1. bare Ru(0001), reaction [C5H6O2]H* + Hf(OtBu)4 → [C5H6O2]Hf(OtBu)3* + tBuOH (Hf(OtBu)4 = tetrakis(tert-butoxo)hafnium) at a full inhibitor layer of acetylacetone (enol) (bound by Hacac → C5H7O2* + ½ H2; 2.5 per nm²), less one molecule per cell,, 1.57 nm² cell: optB88-vdW//r2SCAN+rVV10 (remark: not checked against measurements; an unconfirmed saddle) transition-state energy referenced to the reactants at infinite separation -0.71 eV, activation barrier relative to the adsorbed state 0.81 eV